DFT results

When Ge on the In site (next to 3 P and 1 Sb) in In4P2AsSb (P3m1, No. 156) (1 in 16) is calculated with SCAN+rVV10 (remark: doubtful: the moment doesn't fit the electron count, so bands are partly filled on this k-mesh), the net spin moment of the cell is 0.667 μB and the largest spin moment on one atom is 0.083 μB. When O on the Cl site (site 3 of 3) in AtCl3 (Cmc21, No. 36) (1 in 24) is calculated with r2SCAN+D3(BJ), the net spin moment of the cell is 1.001 μB and the largest spin moment on one atom is 0.389 μB. When In on the Ge site (site 7 of 9) in Sn2Ge9Si (P3m1, No. 156) (1 in 36) is calculated with OFR2 (remark: doubtful: the moment doesn't fit the electron count, so bands are partly filled on this k-mesh), the net spin moment of the cell is 0.622 μB and the largest spin moment on one atom is 0.029 μB. We ran GGA-PBEsol on a neutral native Al interstitial in ordered Sc0.5Al0.5N (Pmc21, No. 26) (32-atom cell) (remark: doubtful) and found that its net spin moment of the cell is 0.409 μB and its largest spin moment on one atom is 0.025 μB. We ran TASK on Bi substituting for S (site 1 of 3) in Cu2CdSiS4 (Pmn21) (1 in 16) and found that its net spin moment of the cell is 0.992 μB and its largest spin moment on one atom is 0.282 μB. When a neutral C vacancy in RbLaSiC4N8 (I-4) (30-atom cell) is calculated with GGA-PBEsol, the net spin moment of the cell is 2 μB and the largest spin moment on one atom is 0.597 μB. When P substituting for O (5-fold site) in Cd2SnO4 (Pbam) (1 in 16) is calculated with HSE (remark: doubtful), the net spin moment of the cell is 0.333 μB and the largest spin moment on one atom is 0.089 μB. When Ca on the Na site in BiAg2NaBr6 (R3, No. 146) (1 in 4) is calculated with r2SCAN+D3(BJ)-ATM, the net spin moment of the cell is 1 μB and the largest spin moment on one atom is 0.150 μB. When a neutral As vacancy (next to 4 Ga) in InGa3P2As2 (Pmm2) (32-atom cell) is calculated with r²SCAN, the net spin moment of the cell is 0.924 μB and the largest spin moment on one atom is 0.120 μB. When neutral Sb on the S site (next to 2 Sb and 1 Y) in YK2SbS4 (P2/m, No. 10) (32-atom cell) is calculated with r2SCAN+D3(BJ), the net spin moment of the cell is 0.997 μB and the largest spin moment on one atom is 0.160 μB. We ran r²SCAN on Ni on the Al site in chalcopyrite copper aluminum diselenide (I-42d, No. 122) (1 in 10) and found that its net spin moment of the cell is 2.999 μB and its largest spin moment on one atom is 1.313 μB. When O on the N site in H4MnAs3NS6 (R3, No. 146) (1 in 4) is calculated with PBE0, the net spin moment of the cell is 19 μB and the largest spin moment on one atom is 4.486 μB. When Ni on the Te site in tellurium dioxide (P212121, No. 19) (25% Ni) is calculated with PBEsol+SOC, the net spin moment of the cell is 1.996 μB, the largest spin moment on one atom is 1.499 μB and the largest orbital moment on one atom, in size is 0.162 μB. When Bi on the Te site in TaK3SeTe3 (R3m, No. 160) (1 in 12) is calculated with r²SCAN, the net spin moment of the cell is 1 μB and the largest spin moment on one atom is 0.305 μB. When Au substituting for Mg (site 3 of 3) in Mg4STe3 (Pmn21) (1 in 16) is calculated with r²SCAN, the net spin moment of the cell is 1 μB and the largest spin moment on one atom is 0.234 μB. We ran r2SCAN+rVV10 on C substituting for N (site 1 of 4) in ScIn7N8 (C2/m) (1 in 16) (remark: doubtful) and found that its net spin moment of the cell is 0.269 μB and its largest spin moment on one atom is 0.095 μB. When N on the O site (site 1 of 2) in MnSr2AsO6 (I4/m, No. 87) (1 in 24) is calculated with r²SCAN, the net spin moment of the cell is 15 μB and the largest spin moment on one atom is 3.381 μB. We ran GGA-PBEsol on B on the Ge site in ordered Ge0.5Si0.5O2 (Cm, No. 8) (25% B) and found that its net spin moment of the cell is 1 μB and its largest spin moment on one atom is 0.222 μB. When Zn on the Cd site in MnCd2SbO6 (C2/m, No. 12) (1 in 8) is calculated with AM05 (remark: not the ground state), the net spin moment of the cell is 16 μB and the largest spin moment on one atom is 3.614 μB. We ran r²SCAN on Sb on the Hf site in HfAg2Rb2S4 (C222, No. 21) (1 in 4) and found that its net spin moment of the cell is 1 μB and its largest spin moment on one atom is 0.161 μB. When Sn on the I site (site 3 of 4) in PdBaI4O12 (P1, No. 1) (8.33% Sn) is calculated with DFT-LDA, the net spin moment of the cell is 0.999 μB and the largest spin moment on one atom is 0.361 μB. When Ge on the Te site in zinc telluride (F-43m, No. 216) (1 in 16) is calculated with GGA-PBEsol (remark: doubtful: the moment doesn't fit the electron count, so bands are partly filled on this k-mesh), the net spin moment of the cell is 0.889 μB and the largest spin moment on one atom is 0.151 μB. We ran GGA-PBEsol on a neutral Al-on-As antisite in zinc-blende AlAs (F-43m) (54-atom cell) and found that its net spin moment of the cell is 2 μB and its largest spin moment on one atom is 0.197 μB. When In on the Sr site in tetragonal strontium hafnate (1 in 8) is calculated with GGA-PBEsol, the net spin moment of the cell is 1 μB and the largest spin moment on one atom is 0.282 μB.